DFT results

Formula, Space group, Method, Remark, Result
orthorhombic La2Ru4IrB4, Fmmm, r2SCAN, -, single-crystal elastic constant C11 324 GPa; single-crystal elastic constant C12 136 GPa; single-crystal elastic constant C13 94.1 GPa; single-crystal elastic constant C22 286 GPa; single-crystal elastic constant C23 146 GPa; single-crystal elastic constant C33 320 GPa
Sc4ZrP5, Immm, r2SCAN, -, single-crystal elastic constant C44 62.0 GPa; single-crystal elastic constant C55 105 GPa; single-crystal elastic constant C66 61.9 GPa
monoclinic Co5Ir, C2/m, r2SCAN, -, single-crystal elastic constant C11 323 GPa; single-crystal elastic constant C12 172 GPa; single-crystal elastic constant C13 160 GPa; single-crystal elastic constant C22 292 GPa; single-crystal elastic constant C23 185 GPa; single-crystal elastic constant C33 317 GPa
tetragonal Ti8Sb, I4/mmm, r2SCAN, -, single-crystal elastic constant C11 192 GPa; single-crystal elastic constant C12 50.9 GPa; single-crystal elastic constant C13 107 GPa; single-crystal elastic constant C33 140 GPa; single-crystal elastic constant C44 101 GPa; single-crystal elastic constant C66 15.7 GPa
orthorhombic TbRhZn, Pnma, r2SCAN, -, single-crystal elastic constant C11 154 GPa; single-crystal elastic constant C12 93.4 GPa; single-crystal elastic constant C13 73.9 GPa; single-crystal elastic constant C22 134 GPa; single-crystal elastic constant C23 104 GPa; single-crystal elastic constant C33 164 GPa
tetragonal AgGaGeTe4, I-4, r²SCAN+rVV10, -, single-crystal elastic constant C11 48.1 GPa; single-crystal elastic constant C12 22.4 GPa; single-crystal elastic constant C13 28.7 GPa; single-crystal elastic constant C33 52.0 GPa; single-crystal elastic constant C44 26.1 GPa; single-crystal elastic constant C66 24.8 GPa
orthorhombic ZrPt2Cu, Pmmn, r2SCAN, -, single-crystal elastic constant C44 59.4 GPa; single-crystal elastic constant C55 62.5 GPa; single-crystal elastic constant C66 57.4 GPa
monoclinic IrSi, P21/c, r2SCAN, -, single-crystal elastic constant C44 110 GPa; single-crystal elastic constant C55 127 GPa; single-crystal elastic constant C66 147 GPa; single-crystal elastic constant C15 18.7 GPa; single-crystal elastic constant C25 25.1 GPa; single-crystal elastic constant C35 -10.3 GPa
tetragonal Zr4PdAu, P4/mmm, r2SCAN, -, single-crystal elastic constant C11 204 GPa; single-crystal elastic constant C12 74.4 GPa; single-crystal elastic constant C13 113 GPa; single-crystal elastic constant C33 148 GPa; single-crystal elastic constant C44 68.3 GPa; single-crystal elastic constant C66 41.0 GPa
CuAs2F8, C2/m, r²SCAN+rVV10, elastically unstable, single-crystal elastic constant C46 0.1 GPa
triclinic Au5In4Ge, P1, r2SCAN, -, single-crystal elastic constant C11 120 GPa; single-crystal elastic constant C12 53.6 GPa; single-crystal elastic constant C13 73.5 GPa; single-crystal elastic constant C22 86.1 GPa; single-crystal elastic constant C23 62.8 GPa; single-crystal elastic constant C33 122 GPa
orthorhombic Hf2O, Pnnm, r2SCAN, -, single-crystal elastic constant C44 113 GPa; single-crystal elastic constant C55 121 GPa; single-crystal elastic constant C66 120 GPa
monoclinic LiSmP4O12, C2/c, r2SCAN, -, single-crystal elastic constant C44 38.5 GPa; single-crystal elastic constant C55 34.5 GPa; single-crystal elastic constant C66 26.3 GPa; single-crystal elastic constant C15 9.9 GPa; single-crystal elastic constant C25 5.0 GPa; single-crystal elastic constant C35 16.0 GPa
hexagonal NiSn, P6/mmm, r2SCAN, -, single-crystal elastic constant C11 191 GPa; single-crystal elastic constant C12 107 GPa; single-crystal elastic constant C13 76.4 GPa; single-crystal elastic constant C33 223 GPa; single-crystal elastic constant C44 52.4 GPa
cubic Nb2CrMn, Fm-3m, r2SCAN, -, single-crystal elastic constant C11 377 GPa; single-crystal elastic constant C12 114 GPa; single-crystal elastic constant C44 50.3 GPa
SrCa6La, C2/m, r2SCAN, -, single-crystal elastic constant C44 16.4 GPa; single-crystal elastic constant C55 9.6 GPa; single-crystal elastic constant C66 14.9 GPa; single-crystal elastic constant C15 -7.1 GPa; single-crystal elastic constant C25 -1.1 GPa; single-crystal elastic constant C35 7.3 GPa
monoclinic Cu3O2F2, P21/c, r2SCAN, -, single-crystal elastic constant C46 -4.9 GPa
orthorhombic AgInHfS3, Cmcm, r2SCAN, -, single-crystal elastic constant C11 109 GPa; single-crystal elastic constant C12 25.0 GPa; single-crystal elastic constant C13 30.8 GPa; single-crystal elastic constant C22 55.2 GPa; single-crystal elastic constant C23 50.2 GPa; single-crystal elastic constant C33 149 GPa
Ba2In2Sn3, C2/m, r2SCAN, -, single-crystal elastic constant C11 55.5 GPa; single-crystal elastic constant C12 31.3 GPa; single-crystal elastic constant C13 15.6 GPa; single-crystal elastic constant C22 61.8 GPa; single-crystal elastic constant C23 24.4 GPa; single-crystal elastic constant C33 73.4 GPa
ZrCrB2, Amm2, r2SCAN, -, single-crystal elastic constant C11 520 GPa; single-crystal elastic constant C12 80.6 GPa; single-crystal elastic constant C13 124 GPa; single-crystal elastic constant C22 418 GPa; single-crystal elastic constant C23 154 GPa; single-crystal elastic constant C33 332 GPa
manaksite (KNaMnSi4O10), -, r²SCAN+U, -, single-crystal elastic constant C24 11.9 GPa; single-crystal elastic constant C25 6.6 GPa; single-crystal elastic constant C26 -4.1 GPa; single-crystal elastic constant C34 3.2 GPa; single-crystal elastic constant C35 13.8 GPa; single-crystal elastic constant C36 -6.4 GPa
C12H32O22Yb2, P-1, r²SCAN+rVV10, -, single-crystal elastic constant C24 4.5 GPa; single-crystal elastic constant C25 0.1 GPa; single-crystal elastic constant C26 2.8 GPa; single-crystal elastic constant C34 4.2 GPa; single-crystal elastic constant C35 7.0 GPa; single-crystal elastic constant C36 5.0 GPa
V4NiRh4, I4/mmm, r2SCAN, -, single-crystal elastic constant C11 303 GPa; single-crystal elastic constant C12 200 GPa; single-crystal elastic constant C13 183 GPa; single-crystal elastic constant C33 245 GPa; single-crystal elastic constant C44 120 GPa; single-crystal elastic constant C66 73.5 GPa
orthorhombic Ag3BiTe4, Pmn21, r²SCAN+rVV10, -, single-crystal elastic constant C11 52.1 GPa; single-crystal elastic constant C12 38.9 GPa; single-crystal elastic constant C13 31.5 GPa; single-crystal elastic constant C22 51.2 GPa; single-crystal elastic constant C23 32.8 GPa; single-crystal elastic constant C33 54.1 GPa
triclinic CsSnSe3, P-1, r²SCAN+rVV10, -, single-crystal elastic constant C24 4.5 GPa; single-crystal elastic constant C25 -1.0 GPa; single-crystal elastic constant C26 -2.2 GPa; single-crystal elastic constant C34 -3.1 GPa; single-crystal elastic constant C35 3.2 GPa; single-crystal elastic constant C36 1.1 GPa
monoclinic La8ZnSi2, C2/m, r2SCAN, -, single-crystal elastic constant C46 1.2 GPa
monoclinic Sr2Pd3O8, C2/m, r2SCAN, -, single-crystal elastic constant C46 -0.7 GPa
tetragonal La2Pd5Si2, P4/mmm, r2SCAN, -, single-crystal elastic constant C11 156 GPa; single-crystal elastic constant C12 94.3 GPa; single-crystal elastic constant C13 103 GPa; single-crystal elastic constant C33 171 GPa; single-crystal elastic constant C44 56.1 GPa; single-crystal elastic constant C66 42.0 GPa
rhombohedral Sc2N, R-3m, r2SCAN, -, single-crystal elastic constant C11 251 GPa; single-crystal elastic constant C12 66.5 GPa; single-crystal elastic constant C13 31.9 GPa; single-crystal elastic constant C33 201 GPa; single-crystal elastic constant C44 29.0 GPa; single-crystal elastic constant C14 -18.3 GPa
tetragonal LaZrRh, P4/nmm, r2SCAN, -, single-crystal elastic constant C11 125 GPa; single-crystal elastic constant C12 70.6 GPa; single-crystal elastic constant C13 68.8 GPa; single-crystal elastic constant C33 121 GPa; single-crystal elastic constant C44 12.9 GPa; single-crystal elastic constant C66 37.0 GPa
monoclinic TlSrTaS4, P21/m, r²SCAN+rVV10, elastically unstable, single-crystal elastic constant C46 -2.9 GPa
tetragonal Cu2ZnO4, I41/amd, r2SCAN, -, single-crystal elastic constant C11 274 GPa; single-crystal elastic constant C12 69.4 GPa; single-crystal elastic constant C13 57.5 GPa; single-crystal elastic constant C33 87.3 GPa; single-crystal elastic constant C44 33.2 GPa; single-crystal elastic constant C66 18.6 GPa